a shorted capacitor of polar (Pca21) Hf0.5Zr0.5O2 (001) between Mo(110) electrodes (8 cation planes thick, ordered alloy, bcc Mo strained to fit the film, abrupt single-domain model, polarization counted from cubic fluorite, with 1/2 O removed and 1/2 F added for each outermost cation at its top interface, at the top electrode) was studied in TASK on r²SCAN+rVV10 geometries (remark: the same calculation in r2SCAN+rVV10 missed its lab check; includes any change in the interface's bonding), where its n-type SBH difference between polarization states (away from minus toward the electrode) equals -0.18 eV. Within PBEsol with a finer k-mesh on r²SCAN+rVV10 geometries, a shorted capacitor of tetragonal (P4mm) PbZr0.5Ti0.5O3 (001) between Ni-ended NiAl(001) electrodes (17 cation planes thick, ending in (Zr,Ti)O2, ordered alloy, CsCl-type NiAl strained to fit the film, abrupt single-domain model) (remark: the same calculation in r2SCAN+rVV10 missed its lab check; carriers spilled into the film in r2SCAN+rVV10, so barriers and fields reflect a pinned band edge, not the interface; includes any change in the interface's bonding) is found to have an n-type SBH difference between polarization states (away from minus toward the electrode) of 1.26 eV. a shorted capacitor of polar (Pca21) Hf0.5Zr0.5O2 (001) between W(110) electrodes (8 cation planes thick, ordered alloy, at +2% biaxial strain, bcc W strained to fit the film, abrupt single-domain model, polarization counted from cubic fluorite) was studied in LDA on r²SCAN+rVV10 geometries (remark: the same calculation in r2SCAN+rVV10 missed its lab check; includes any change in the interface's bonding), where its n-type SBH difference between polarization states (away from minus toward the electrode) equals -0.59 eV. a wurtzite-phase ZnO(0001) layer between two nickel (111) contacts held at the same potential (thickness = 8 cation planes, misfit strain applied to the fcc Ni electrodes, abrupt interfaces and a single domain assumed) was studied in PBEsol with a finer k-mesh on r²SCAN+rVV10 geometries (remark: the same calculation in r2SCAN+rVV10 missed its lab check; a band edge is near the Fermi level in r2SCAN+rVV10, so carriers may spill into the film; includes any change in the interface's bonding), where its n-type SBH difference between polarization states (away from minus toward the electrode) equals -0.63 eV. Within LDA on r²SCAN+rVV10 geometries, a polar Pca2_1 ZrO2(111) slab between the (0001) faces of two cobalt electrodes shorted together (6-cation-plane film, Co (hcp) strained to match, abrupt contacts, single-domain state, P vs. cubic fluorite) (remark: the same calculation in r2SCAN+rVV10 missed its lab check; an electrode reconstructed; includes any change in the interface's bonding) is found to have an n-type SBH difference between polarization states (away from minus toward the electrode) of -0.02 eV. Within RPBE on r²SCAN+rVV10 geometries, a wurtzite-structured Ga0.67Sc0.33N(0001) thin film with tungsten-terminated WN(0001) top and bottom electrodes shorted together (thickness 8 cation planes, zigzag-chain ordered alloy (minority cation), NiAs-type WN electrodes strained to the film's lattice, monodomain) (remark: the same calculation in r2SCAN+rVV10 missed its lab check; an interface reacted; includes any change in the interface's bonding) is found to have an n-type SBH difference between polarization states (away from minus toward the electrode) of 0.00 eV. Within r²SCAN+rVV10, a short-circuited TiN(111)/ZrO2(001)/TiN(111) capacitor with a polar Pca2_1 film and Ti-terminated electrodes (8 cation planes thick, rock-salt TiN strained to fit the film, abrupt single-domain model, polarization counted from cubic fluorite, with 1/2 O added and 1/2 H added for each outermost cation at its top interface, at the top electrode) (remark: this method missed its lab check; a band edge is near the Fermi level in r2SCAN+rVV10, so carriers may spill into the film; electrons in the film probably pin an interface's barrier; includes any change in the interface's bonding) is found to have an n-type SBH difference between polarization states (away from minus toward the electrode) of 0.13 eV. a wurtzite-phase Al0.86B0.14N (0001) layer between two grounded N-terminated TaN (111) contacts (monodomain ordered-alloy slab of 8 cation planes, minority cations forming zigzag chains, NaCl-structure TaN strained to be commensurate with the slab) was studied in RPBE on r²SCAN+rVV10 geometries (remark: the same calculation in r2SCAN+rVV10 missed its lab check; an electrode reconstructed; an interface reacted; includes any change in the interface's bonding), where its n-type SBH difference between polarization states (away from minus toward the electrode) equals -0.61 eV. a polar Pca2_1 HfO2(001) slab between the (110) faces of two tungsten electrodes shorted together (8 cation planes thick, bcc W strained to fit the film, abrupt single-domain model, polarization counted from cubic fluorite, with 1/2 O added for each outermost cation at its top interface, at the bottom electrode) was studied in LDA on r²SCAN+rVV10 geometries (remark: the same calculation in r2SCAN+rVV10 missed its lab check; includes any change in the interface's bonding), where its n-type SBH difference between polarization states (away from minus toward the electrode) equals -0.45 eV. a wurtzite-phase Al0.67Sc0.33N(0001) layer between two molybdenum (110) contacts held at the same potential (8 cation planes thick, ordered alloy with zigzag chains of the rarer cation, bcc Mo strained to fit the film, abrupt single-domain model, with Hf in place of all the outermost cations at its top interface, at the top electrode) was studied in PBEsol on r²SCAN+rVV10 geometries (remark: the same calculation in r2SCAN+rVV10 missed its lab check; includes any change in the interface's bonding), where its n-type SBH difference between polarization states (away from minus toward the electrode) equals -0.02 eV. a wurtzite-phase Al0.67Sc0.33N(0001) layer between two platinum (111) contacts held at the same potential (8 cation planes thick, ordered alloy with zigzag chains of the rarer cation, fcc Pt strained to fit the film, abrupt single-domain model, with 1 N removed and 1 O added for each outermost cation at its top interface, at the bottom electrode) was studied in spin-polarized r²SCAN+rVV10 on geometries relaxed without spin (remark: the same calculation in r2SCAN+rVV10 missed its lab check; a band edge is near the Fermi level in r2SCAN+rVV10, so carriers may spill into the film; includes any change in the interface's bonding), where its n-type SBH difference between polarization states (away from minus toward the electrode) equals -0.62 eV. Within r²SCAN+rVV10, a short-circuited RuO2(100)/Hf0.5Zr0.5O2(001)/RuO2(100) capacitor with a polar Pca2_1 film and O-terminated electrodes (8 cation planes thick, ordered alloy, rutile RuO2 strained to fit the film, abrupt single-domain model, polarization counted from cubic fluorite, with 1/2 O added for each outermost cation at its top interface, at the top electrode) (remark: this method missed its lab check; sensitive to spin; includes any change in the interface's bonding) is found to have an n-type SBH difference between polarization states (away from minus toward the electrode) of 0.04 eV and an effective screening length λ of 0.004 Å.